Crystal  Theory  Remark  Result
fcc Pt(100)/cubic TiPtGe(100) interface  r2SCAN+rVV10 with HSE06 band edges  this method failed a lab check: a barrier's change between two metals on one substrate  Schottky barrier height for electrons 0.947 eV; Schottky barrier height for holes 0.557 eV
Pm-3m TmAu(110) on Fm-3m Ir(111)  r2SCAN+rVV10  -  work of separation (WoS) 4.00 J m-2; shortest distance across the interface 2.58 Å; ΔΦ (TmAu relative to Ir) -2.02 eV
Pnnm PtO2(100) on Cmc21 ZrGeTe4(010)  r2SCAN+rVV10 with HSE06 band edges  -  valence band step from ZrGeTe4 to PtO2 -1.07 eV; conduction band step from ZrGeTe4 to PtO2 0.402 eV
cubic Ge(110) with a rhombohedral KSmS2(10-14) overlayer  r2SCAN+rVV10 with HSE06 band edges  4f levels left out  valence band step from Ge to KSmS2 -2.09 eV; conduction band step from Ge to KSmS2 0.329 eV